First-principles data

monoclinic indium germanate, -0.5% [001] uniaxial strain by PBEsol => maximum first-shell In–neighbour separation r$_{max}$ 2.212 Å, average transverse strain 0.173 %
In7AlN8 (Pm), -0.5% biaxial strain in the (001) plane by r²SCAN => maximum first-shell In–neighbour separation r$_{max}$ 2.247 Å, ε$_⊥$ (normal to the (001) plane) 0.378 %
InGaAsSb (Pmm2, No. 25), -1.5% [010] uniaxial strain by PBEsol => maximum first-shell In–neighbour separation r$_{max}$ 2.774 Å, average transverse strain 0.391 %
CuInW$_2$O$_8$ (C2/c, No. 15), -2.4% (100) biaxial strain by PBEsol => maximum first-shell In–neighbour separation r$_{max}$ 2.224 Å, ε$_⊥$ (normal to the (100) plane) 2.565 %
In$_2$Ga$_2$PSb$_3$ (Amm2, No. 38) by PBEsol => maximum first-shell In–neighbour separation r$_{max}$ 2.829 Å
Ga$_3$Al$_2$InSb$_6$ (Cm, No. 8), -1.6% [100] uniaxial strain by PBEsol => maximum first-shell In–neighbour separation r$_{max}$ 3.409 Å
Y9Sc2InN12 (C2/m), +3% uniaxial strain along [001] by PBE => maximum first-shell In–neighbour separation r$_{max}$ 2.468 Å, average transverse strain -0.538 %
Y$_3$Sc$_2$InN$_6$ (Cm, No. 8), -2.25% (010) biaxial strain by PBEsol => maximum first-shell In–neighbour separation r$_{max}$ 2.398 Å, ε$_⊥$ (normal to the (010) plane) 1.357 %
AuAg2CuIn12 (Pmm2), at 1 GPa by r²SCAN => maximum first-shell In–neighbour separation r$_{max}$ 3.338 Å, relative volume variation -1.855 %
In$_6$Ga$_2$Te$_7$S (Amm2, No. 38), P = 1 GPa by r²SCAN => maximum first-shell In–neighbour separation r$_{max}$ 3.618 Å, relative volume variation -3.789 %
Ag2In2Si (Cm), at 16 GPa by PBEsol => maximum first-shell In–neighbour separation r$_{max}$ 3.005 Å, relative volume variation -14.45 %
Cd2InAl3O8 (Cm), +3% biaxial strain in the (001) plane by PBEsol => maximum first-shell In–neighbour separation r$_{max}$ 2.245 Å, ε$_⊥$ (normal to the (001) plane) -3.165 %